Calculated properties

| Crystal | Case | Functional | Remark | Result |
|---|---|---|---|---|
| an O vacancy in amorphous In-La oxide (In:La = 5:1) | mean over sites | DD-PBE0 + transition-state theory with r2SCAN prefactors | a learned potential made the glass; not checked against measurements; leaves out hops that are too fast for the theory, which lowers the mean | log₁₀ Γ_v (Γ_v in s⁻¹), minimum-barrier vacancy hop, charge +2, T = 100 °C 7.3; log₁₀ Γ_v (Γ_v in s⁻¹), minimum-barrier vacancy hop, charge +2, T = 250 °C 8.9 |
| interstitial F in amorphous In-Ga-Zn oxide (In:Ga:Zn = 10:1:1) | mean over sites | HSE06 (relaxed in HSE06) + transition-state theory with r2SCAN prefactors | a learned potential made the glass; not checked against measurements; a lower hop is often missed; one hop doesn't show how mobile it is | log10 of the lowest-barrier hop rate per second, charge -1, F moving to another site, at 100 °C -2.6; log10 of the lowest-barrier hop rate per second, charge -1, F moving to another site, at 250 °C 1.8; log10 of the lowest-barrier hop rate per second, charge -1, F moving to another site, at 400 °C 4.3 |
| V_O–2H complex in low-density a-InGaZnO₄ (4.75 g/cm³) | mean across sites | HISS + transition-state theory with r2SCAN prefactors | a learned potential made the glass; not checked against measurements | log10 rate constant (s⁻¹) at 100 °C for M–H → M′–H transfer over the lowest barrier, q = 0 2.0; log10 rate constant (s⁻¹) at 250 °C for M–H → M′–H transfer over the lowest barrier, q = 0 5.3; log10 rate constant (s⁻¹) at 400 °C for M–H → M′–H transfer over the lowest barrier, q = 0 7.1 |
| H interstitial in amorphous In-Ga-O (In:Ga = 2:1) | mean across sites | HSE06 + transition-state theory with r2SCAN prefactors | a learned potential made the glass; not checked against measurements; only 9 of 32 sites gave a value; in r2SCAN it would probably ionise first at some sites; a larger cell would probably lower r2SCAN's barrier at most sites | log10 k_hop(100 °C) in s⁻¹, minimum-E_a transfer of H from a metal cation to a lattice oxygen giving OH, charge state -1 -1.9; log10 k_hop(250 °C) in s⁻¹, minimum-E_a transfer of H from a metal cation to a lattice oxygen giving OH, charge state -1 2.5 |
| one H substituting for O in amorphous In-Ga-Sn oxide (In:Ga:Sn = 4:1:1) | mean across sites | HSE06 + transition-state theory with r2SCAN prefactors | a learned potential made the glass; not checked against measurements; in r2SCAN it would probably ionise first at some sites | log10 k_hop(100 °C) in s⁻¹, minimum-E_a transfer of H from a metal cation to a lattice oxygen giving OH, charge state +1 0.1; log10 k_hop(250 °C) in s⁻¹, minimum-E_a transfer of H from a metal cation to a lattice oxygen giving OH, charge state +1 3.8; log10 k_hop(400 °C) in s⁻¹, minimum-E_a transfer of H from a metal cation to a lattice oxygen giving OH, charge state +1 5.9 |
| F on O's site in amorphous In-Ga-Zn oxide (In:Ga:Zn = 1:1:4) | mean over sites | HSE06 + transition-state theory with r2SCAN prefactors | a learned potential made the glass; not checked against measurements; a lower hop is often missed; one hop doesn't show how mobile it is | log10 of the lowest-barrier hop rate per second, charge +1, F moving to another site, at 100 °C -6.4; log10 of the lowest-barrier hop rate per second, charge +1, F moving to another site, at 250 °C -0.7; log10 of the lowest-barrier hop rate per second, charge +1, F moving to another site, at 400 °C 2.4 |
| interstitial H in amorphous In-Ta oxide (In:Ta = 5:1) | mean over sites | r2SCAN + transition-state theory | a learned potential made the glass; not checked against measurements; leaves out hops that are too fast for the theory, which lowers the mean | log₁₀ Γ (Γ in s⁻¹), minimum-barrier O-to-O proton hop, charge +1, T = 400 °C 8.5 |
| oxygen vacancy (V_O) in amorphous indium gallium zinc oxide with In:Ga:Zn = 1:4:1 | mean across sites | HISS + transition-state theory with r2SCAN prefactors | a learned potential made the glass; not checked against measurements | log₁₀ Γ_v (Γ_v in s⁻¹), minimum-barrier vacancy hop, charge +2, T = 100 °C 3.1; log₁₀ Γ_v (Γ_v in s⁻¹), minimum-barrier vacancy hop, charge +2, T = 250 °C 6.0 |
| V_O+2H complex in a-InGaZnO (In:Ga:Zn = 4:2:3) | mean across sites | DD-PBE0 + transition-state theory with r2SCAN prefactors | a learned potential made the glass; not checked against measurements; in r2SCAN it would probably ionise first at some sites; leaves out hops that are too fast for the theory, which lowers the mean | log10 rate constant (s⁻¹) at 400 °C for M–H → M′–H transfer over the lowest barrier, q = 0 7.7 |
| one H substituting for O in amorphous Al-Sn-Zn oxide (Al:Sn:Zn = 1:2:4) | mean across sites | r2SCAN + transition-state theory | a learned potential made the glass; not checked against measurements | log10 rate constant (s⁻¹) at 100 °C for M–H → M′–H transfer over the lowest barrier, q = +1 -9.2; log10 rate constant (s⁻¹) at 250 °C for M–H → M′–H transfer over the lowest barrier, q = +1 -2.8; log10 rate constant (s⁻¹) at 400 °C for M–H → M′–H transfer over the lowest barrier, q = +1 0.7 |